Computed values

| compound | space group | case | method | remark | result |
|---|---|---|---|---|---|
| Al2SiO5 in non-crystalline form | - | reaction Si-O + HCl → Si-Cl + H-O of one molecule with one Si-O bond, in the final state of the reaction at Si in 4-fold O coordination, cleaving a typical 1.63 Å bond to O that linked 2 Si at an angle of 137° | r2SCAN+rVV10 | a learned potential made the glass; other bonds change too | Bader charge on the attacked Si atom 3.20 e; net Bader charge on the departing O -1.47 e; q_Bader(Cl of the molecule) -0.76 e; atoms-in-molecules (AIM) net charge of the transferred hydrogen 0.67 e |
| reconstructed alpha-cristobalite SiO2(101) slab with NH2, 0.6 NH2 per nm² swapped for F | - | in-plane supercell area: 1.63 nm2 | RPBE//r2SCAN+rVV10 | the surface is metastable, as it has a lower form | vacuum level shift relative to the unmodified surface, referenced to the electrostatic potential deep in the slab 0.25 eV |
| the reaction MoO2(acac)2* → MoO(acac)2* + O* on Mo(110) precovered with 9.1 CO per nm² | - | 1.75 nm² cell, acac: acetylacetonate | r2SCAN+rVV10//rev-vdW-DF2 | the same calculation in rev-vdW-DF2 missed its lab check on clean surfaces' barriers; the barrier may be too high, as the path starts above the reactants' lowest state; it binds differently on the clean surface | change in transition-state energy from the clean surface, with both energies relative to the gas 2.75 eV |
| single magnesium adatom at the B-type step edge, with its triangular microfacet, on gold (111) | - | - | PBEsol | the same calculation in r2SCAN+rVV10 missed its lab check on metal adatoms | adsorption energy at the step foot, relative to the free atom (negative = bound) -3.005 eV |
| wurtzite gallium(III) nitride | - | beryllium–vacancy complex (Be_Ga–V_N), charge 0, atom: Ga with 3 N at 1.96 Å, 1.9 Å from the defect | HSE06 ΔSCF on r2SCAN geometries | such values missed their lab check, which had only other elements | Ga 2p binding energy shift with respect to the pristine bulk 0.16 eV |
| baddeleyite-type hafnium dioxide | - | carbon–silicon complex (C_O–Si_Hf), charge -1, spin 1/2, on the O site with 4 Hf at a mean 2.20 Å, about C1 symmetry, nucleus: Hf with 6 O at 2.05 to 2.30 Å and 1 C at 2.51 Å, 2.51 Å from the atom with the most spin | r2SCAN on HSE06 geometries | this charge is never the stable one | Voronoi spin population of the atom 0.017 electrons |
| Hf0.5Zr0.5O2:(Ta,N) in the polar Pca2₁ phase, 12.5% cation-site Ta and 6.25% anion-site N | - | zero external stress, random alloy modelled by one Hf14Zr14Ta4O60N4 SQS | HSE06 | not checked against measurements | K_VRH 218 GPa; VRH shear modulus 115 GPa |
| β-Si3N4(0001) terminated with 6.0 NH2 and 6.0 NH groups per nm² | - | reaction N-Ta(NtBu)(NEt2)2* + N2H4 → N-Ta(NtBu)(NEt2)(NHNH2)* + HNEt2 (co-reactant's ligand exchange; following N-H* + Ta(NtBu)(NEt2)3 → N-Ta(NtBu)(NEt2)2* + HNEt2; the grafted Ta is bonded to one NH of the surface), computational cell spanning 1.50 nm^2 | transition-state theory on r2SCAN+rVV10 | this method missed its lab check on barriers; a higher saddle may lie on the way | log10(r/s⁻¹) per free site from the gas at 1 Torr and 100 °C -3.5; log10(r/s⁻¹) per free site from the gas at 1 Torr and 200 °C -2.6; log10(r/s⁻¹) per free site from the gas at 1 Torr and 300 °C -2.0; log10(r/s⁻¹) per free site from the gas at 1 Torr and 400 °C -1.5; lg(k/s⁻¹) for passage over the barrier from the adsorbed state at 100 °C 0.0; lg(k/s⁻¹) for passage over the barrier from the adsorbed state at 200 °C 2.4 |
| subsurface interstitial O under the stepped Ir(211) surface | - | the most weakly bound atom of an adsorbed layer of 15.1 O atoms/nm² (11 per cell), with the others left on the surface, most stable site 2.15 to 4.3 Å deep | rev-vdW-DF2 | - | Δz of O from the topmost clean-surface atoms (positive outward) -3.57 Å; closest oxygen–iridium contact distance 1.97 Å; nearest-neighbor O–O distance between this atom and the rest of the layer 4.45 Å; Bader charge on O -0.84 e |
| amorphous In-Ga oxide (In:Ga = 1:5) | - | Ga atom (bonded to 5 O; 3.07 Å from the defect) at an O vacancy holding one H (charge -1; as H on metal; the missing O was bonded to 1 In and 2 Ga; nearest metals Ga at 1.7 Å, In at 1.9 Å, Ga at 2.1 Å, Ga at 3.1 Å and Ga at 3.6 Å) | r2SCAN | not checked against measurements; a learned potential made the glass; metals trap two of the electrons, and in HSE06 such forms are almost never as stable as charge +1; without the cell's charged background, about 0.2 eV higher per unit of positive charge; with the core hole its sign may differ | ΔEB(Ga 1s, initial state) with respect to the pristine-film Ga average 0.27 eV; initial-state Ga 1s core-level shift (CLS) from the same atom's binding energy in the pristine structure 0.18 eV |
| InGaZnO4 | P2/m | Rh on Ga's site, Ga and Zn ordered in rows, charge 0, spin 1, about Cs symmetry, nucleus: O with 1 Rh at 2.01 Å and 3 In at 2.21 to 2.24 Å, 2.01 Å from the atom with the most spin | r2SCAN on HSE06 geometries | - | ¹⁷O CQ -3.26 MHz; Voronoi spin population of the atom 0.009 electrons |
| amorphous In-Ga-Zn oxide (In:Ga:Zn = 2:3:1) | - | Ga atom (neighbours O at 1.80, 1.85, 1.85 and 1.86 Å; nearest metal In at 2.98 Å; 3.42 Å from the defect) at an O vacancy (charge +2; the missing O was bonded to 2 Ga and 1 Zn; nearest metals Ga at 1.7 Å, Ga at 2.3 Å, Zn at 2.5 Å, Ga at 3.4 Å and Zn at 3.7 Å) | HSE06 on r2SCAN geometries | such values missed their lab check; a learned potential made the glass; includes a lasting rearrangement of the glass | nuclear quadrupole coupling constant C_Q of ⁷¹Ga -13.7 MHz; quadrupole asymmetry parameter η 0.44 |
| free-standing Hf0.5Zr0.5O2 slab (parent phase: monoclinic P21/c, orientation: (-111), cation layers: 6) | - | Hf and Zr in alternate planes, with 2 H2O taken up on each face, doped with 2 Y for Hf and 1 O vacancy per 44 Å² cell, dopants in the outermost cation layer at the face with the higher vacuum level before doping | r2SCAN+rVV10 | not checked against measurements; sensitive to the arrangement of H; the k-mesh can miss a band edge | IE at the face with the higher vacuum level in the undoped film 5.14 eV; vacuum level minus VBM at the face whose vacuum level was lower before doping 6.58 eV; χ, face with the higher vacuum level pre-doping 0.80 eV; EA of the face with the lower vacuum level before doping 2.23 eV; calculated bandgap (counting any surface states) 4.3 eV |
| the reaction SiHCl3* → SiHCl2* + Cl* on Si-terminated Mo3Si(110) precovered with 3.7 PF3 per nm² | - | 1.35 nm² cell | rev-vdW-DF2 | this method missed its lab check on clean surfaces' barriers; a lower path, on which other bonds change too, may exist; it binds differently on the clean surface; the clean surface's value is doubtful | change in transition-state energy from the clean surface, with both energies relative to the gas 0.59 eV |
| amorphous oxide of Ga and Zn in the atomic ratio 5:1 | - | O atom (bonded to 3 Ga at 1.85 to 2.06 Å) (the higher in coupling of 2 such), melt-quench model no. 6, without defects | r2SCAN | such values missed their lab check; a learned potential made the glass | ¹⁷O QCC (C_Q) 5.94 MHz; quadrupole asymmetry parameter η 0.28 |
| amorphous Nb2O5 | - | one N2 molecule, at one cell's bottleneck, in a ring of 6 Nb and 6 O atoms, centred 2.14 Å from the nearest atom of the undisturbed glass, closest contact N to O 2.55 Å | r2SCAN+rVV10 | not checked against measurements; a learned potential made the glass; bonds of the glass change | ETS − E_gas for permeation (TS: highest point of the easiest path through the glass, gas: free-gas reference state) 0.73 eV; diffusion energy barrier ΔE_diff (top of the easiest pathway through the glass, with the lowest-energy site as zero) 1.16 eV; ΔZPE (permeation barrier) 0.05 eV |